First-principles data

LuAcPt in I4/mmm was studied in r2SCAN meta-GGA, where its mass density equals 11.83 g/cm³, its formation energy with respect to competing phases equals 63 meV atom⁻¹, its cohesive energy equals 5.42 eV atom⁻¹ and its density of states at the Fermi level equals 0.86 per eV per atom. Within r2SCAN meta-GGA, Ba4CuGaSi2 in Cm is found to have a mass density of 4.72 g/cm³, a formation energy with respect to competing phases of 58 meV atom⁻¹, a cohesive energy of 3.40 eV atom⁻¹ and a density of states at the Fermi level of 0.47 per eV per atom. EuPb$_{2}$As$_{2}$ in P$\bar{3}$m1 was studied in GGA-PBE, where its mass density equals 7.60 g/cm³, its formation energy with respect to competing phases equals -52 meV atom⁻¹, its cohesive energy equals 3.32 eV atom⁻¹ and its density of states at the Fermi level equals 0.24 per eV per atom. Within r²SCAN+rVV10, KNa$_{3}$Th$_{2}$P$_{4}$ in P$\bar{3}$m1 is found to have a mass density of 4.56 g/cm³, a formation energy with respect to competing phases of 117 meV atom⁻¹ and a cohesive energy of 4.02 eV atom⁻¹. Er2(C2O4)(HPO3)2·4H2O in P-1 was studied in r2SCAN meta-GGA, where its mass density equals 3.58 g/cm³ and its formation energy with respect to competing phases equals 114 meV atom⁻¹. Within r²SCAN+rVV10, CdBe$_{3}$Se$_{4}$ in I$\bar{4}$2m is found to have a mass density of 4.85 g/cm³, a formation energy with respect to competing phases of 52 meV atom⁻¹ and a cohesive energy of 3.81 eV atom⁻¹. Within r²SCAN+rVV10, Tl2B3N3S in P321 is found to have a mass density of 5.24 g/cm³ and a cohesive energy of 5.60 eV atom⁻¹. Within r2SCAN meta-GGA, NaAlF$_{4}$ in Cmcm is found to have a mass density of 2.95 g/cm³, a formation energy with respect to competing phases of 2 meV atom⁻¹ and a cohesive energy of 4.98 eV atom⁻¹. Within r2SCAN meta-GGA, delafossite YCuO2 in R-3m is found to have a mass density of 5.00 g/cm³ and a cohesive energy of 6.02 eV atom⁻¹. D023-ZrGa$_{3}$ in I4/mmm was studied in r2SCAN meta-GGA, where its mass density equals 7.32 g/cm³, its formation energy with respect to competing phases equals -40 meV atom⁻¹, its cohesive energy equals 4.07 eV atom⁻¹ and its density of states at the Fermi level equals 0.21 per eV per atom. BiCl3 in Fddd was studied in r²SCAN+rVV10, where its mass density equals 4.14 g/cm³ and its cohesive energy equals 2.82 eV atom⁻¹. In experiments on BiCl3 (phase not stated), the density is 4.75 g/cm³ (298 K) and the cohesive energy is 2.47 eV per atom (heats of formation). Ba$_{3}$La$_{4}$O$_{9}$ in R$\bar{3}$m was studied in r2SCAN meta-GGA, where its mass density equals 6.28 g/cm³, its formation energy with respect to competing phases equals 46 meV atom⁻¹ and its cohesive energy equals 6.26 eV atom⁻¹. As3O4I in P2/c was studied in r2SCAN meta-GGA, where its mass density equals 4.98 g/cm³ and its cohesive energy equals 3.63 eV atom⁻¹. Within r²SCAN+D4, HgMoO$_{4}$ in C2/c is found to have a mass density of 7.35 g/cm³ and a formation energy with respect to competing phases of -66 meV atom⁻¹. SrLaH$_{5}$ in P4/mmm was studied in r2SCAN meta-GGA, where its mass density equals 4.24 g/cm³ and its cohesive energy equals 3.13 eV atom⁻¹. Within r²SCAN+rVV10, Be$_{3}$Ga$_{7}$AlI$_{16}$ in P1 is found to have a mass density of 4.48 g/cm³ and a formation energy with respect to competing phases of 58 meV atom⁻¹. Within r2SCAN meta-GGA, TiSn$_{2}$O$_{4}$ in P4$_{2}$/mbc is found to have a mass density of 5.38 g/cm³, a formation energy with respect to competing phases of 22 meV atom⁻¹ and a cohesive energy of 5.43 eV atom⁻¹. Within r2SCAN meta-GGA, V$_{6}$Au$_{2}$Al$_{2}$C$_{3}$ in P$\bar{3}$m1 is found to have a mass density of 8.09 g/cm³, a formation energy with respect to competing phases of 28 meV atom⁻¹, a cohesive energy of 5.49 eV atom⁻¹ and a density of states at the Fermi level of 0.60 per eV per atom. Within r2SCAN meta-GGA, inverse perovskite Ba$_{3}$PbO in Pm$\bar{3}$m is found to have a mass density of 6.38 g/cm³, a formation energy with respect to competing phases of -55 meV atom⁻¹, a cohesive energy of 3.96 eV atom⁻¹ and a density of states at the Fermi level of 0.02 per eV per atom. Within r2SCAN meta-GGA, WMoO6 in Pnma is found to have a mass density of 5.40 g/cm³, a formation energy with respect to competing phases of 92 meV atom⁻¹ and a cohesive energy of 5.93 eV atom⁻¹. CdI in P$\bar{3}$m1 was studied in r²SCAN+D4, where its mass density equals 5.24 g/cm³ and its formation energy with respect to competing phases equals 41 meV atom⁻¹. Within r2SCAN meta-GGA, Ti2CuN in P63/mmc is found to have a mass density of 5.81 g/cm³, a formation energy with respect to competing phases of 111 meV atom⁻¹, a cohesive energy of 5.50 eV atom⁻¹ and a density of states at the Fermi level of 0.42 per eV per atom. YAlGe in Cmcm was studied in r2SCAN meta-GGA, where its mass density equals 5.15 g/cm³, its formation energy with respect to competing phases equals -27 meV atom⁻¹, its cohesive energy equals 4.59 eV atom⁻¹ and its density of states at the Fermi level equals 0.26 per eV per atom. BaCu$_{2}$Ga in R$\bar{3}$m was studied in r2SCAN meta-GGA, where its mass density equals 6.17 g/cm³, its formation energy with respect to competing phases equals 5 meV atom⁻¹, its cohesive energy equals 3.42 eV atom⁻¹ and its density of states at the Fermi level equals 0.45 per eV per atom. Within r²SCAN+rVV10, Na$_{2}$Pd$_{3}$Ge in R$\bar{3}$m is found to have a mass density of 7.06 g/cm³, a formation energy with respect to competing phases of -63 meV atom⁻¹, a cohesive energy of 3.67 eV atom⁻¹ and a density of states at the Fermi level of 0.41 per eV per atom. Within r²SCAN+rVV10, LuAuSn in F-43m is found to have a mass density of 11.48 g/cm³, a formation energy with respect to competing phases of -151 meV atom⁻¹ and a cohesive energy of 4.85 eV atom⁻¹. Within r2SCAN meta-GGA, Ca$_{2}$AgGa in Amm2 is found to have a mass density of 4.06 g/cm³, a formation energy with respect to competing phases of 45 meV atom⁻¹, a cohesive energy of 2.84 eV atom⁻¹ and a density of states at the Fermi level of 0.83 per eV per atom. Within r²SCAN+rVV10, Cs$_{2}$ZrCl$_{6}$ in Fm$\bar{3}$m is found to have a mass density of 3.45 g/cm³, a formation energy with respect to competing phases of -161 meV atom⁻¹ and a cohesive energy of 4.11 eV atom⁻¹. Experimentally, it has a density of 3.33 g/cm³ (cubic). CsRbPb$_{2}$F$_{6}$ in Pmc2$_{1}$ was studied in r2SCAN meta-GGA, where its mass density equals 5.81 g/cm³, its formation energy with respect to competing phases equals 13 meV atom⁻¹ and its cohesive energy equals 3.93 eV atom⁻¹. Within r2SCAN meta-GGA, UWO6 in P4 is found to have a mass density of 6.88 g/cm³, a formation energy with respect to competing phases of 31 meV atom⁻¹ and a cohesive energy of 6.55 eV atom⁻¹. Ir2AlSi3 in Pn-3m was studied in r2SCAN meta-GGA, where its mass density equals 8.88 g/cm³, its cohesive energy equals 5.94 eV atom⁻¹ and its density of states at the Fermi level equals 0.24 per eV per atom. BiIrTe in P21/c was studied in r²SCAN+rVV10, where its mass density equals 12.05 g/cm³, its formation energy with respect to competing phases equals 18 meV atom⁻¹, its cohesive energy equals 4.49 eV atom⁻¹ and its density of states at the Fermi level equals 0.13 per eV per atom. Measurements on BiIrTe (pyrite-type derivative) find a density of 12.79 g/cm³ (298 K, X-ray density).